Q: What does rev-vdW-DF2 give for CHCHCH adsorbed on Si-terminated CoSi2(111) precovered with 16.1 Si per nm² (1.12 nm² cell)?
A: The net Bader charge on the adsorbate is -1.50 e, the work function change on adsorption is -0.37 eV and the highest harmonic wavenumber of the adsorbate is 3038 cm-1.

Task: estimate the r²SCAN+rVV10 result for SiPh(OMe)3 adsorbed on TiN(111), with a full layer of O in the places of the next N, and H on one O in three (molecular adsorbate, areal density 0.62 nm⁻²) (remark: an idealized termination).
Answer: net Bader charge on the adsorbate 0.08 e and work function change on adsorption -0.39 eV

Task: estimate the rev-vdW-DF2 result for CCCHCHO/Cu(111).
Answer: net Bader charge on the adsorbate -1.00 e, work function change on adsorption (one adsorbate per 0.9 nm²) -0.57 eV and highest harmonic wavenumber of the adsorbate 3075 cm-1

Q: What does r²SCAN+rVV10 give for SiH2(NHtBu)2 adsorbed on bare W(110) (coverage 0.67 per nm², intact)?
A: The net Bader charge on the adsorbate is -0.55 e and the work function change on adsorption is -1.36 eV.

Q: What does rev-vdW-DF2 give for O adatom on Ni/Si-terminated NiSi(111)?
A: The net Bader charge on the adsorbate is -1.60 e, the work function change on adsorption (one adsorbate per 1.16 nm²) is 0.10 eV and the highest harmonic wavenumber of the adsorbate is 568 cm-1.

Task: estimate the rev-vdW-DF2 result for Ir(CH3NC(CH3)NCH2)(CO)2(ads) on IrAl(110) (Al/Ir termination).
Answer: net Bader charge on the adsorbate -0.81 e, work function change on adsorption (one adsorbate per 1.79 nm²) -0.38 eV and highest harmonic wavenumber of the adsorbate 3051 cm-1

Task: estimate the r²SCAN+rVV10 result for H2S adsorbed on hydroxylated anatase TiO2(001), with 4.7 terminal OH per nm² (coverage 0.78 per nm², intact) (remark: the real surface's reconstruction is left out).
Answer: net Bader charge on the adsorbate 0.06 e and vacuum level shift on adsorption 0.10 eV

Task: estimate the rev-vdW-DF2 result for CH3C adsorbed on Al-terminated Al3Ti(110).
Answer: net Bader charge on the adsorbate -1.74 e, work function change on adsorption (one adsorbate per 1.4 nm²) -0.09 eV and highest harmonic wavenumber of the adsorbate 2940 cm-1

Q: What does rev-vdW-DF2 give for NO* on PhEt-covered Ru(0001) (1.3 PhEt nm⁻²) (1.59 nm² cell, PhEt: ethylbenzene)?
A: The net Bader charge on the adsorbate is -0.91 e, the work function change on adsorption is 0.12 eV and the highest harmonic wavenumber of the adsorbate is 1113 cm-1.

Task: estimate the rev-vdW-DF2 result for COH/Rh(211).
Answer: net Bader charge on the adsorbate -0.20 e, work function change on adsorption (one adsorbate per 1.07 nm²) -0.16 eV and highest harmonic wavenumber of the adsorbate 3541 cm-1

Task: estimate the r²SCAN+rVV10 result for COS adsorbed on α-quartz SiO2(0001) with 9.7 geminal silanols per nm² (coverage 0.70 per nm², intact).
Answer: net Bader charge on the adsorbate 0.00 e and vacuum level shift on adsorption -0.17 eV

Q: What does rev-vdW-DF2 give for OH on (110)-oriented tetragonal MoSi2 with a mixed Mo/Si terminating layer?
A: The net Bader charge on the adsorbate is -0.80 e, the work function change on adsorption (one adsorbate per 1.25 nm²) is -0.08 eV and the highest harmonic wavenumber of the adsorbate is 3504 cm-1.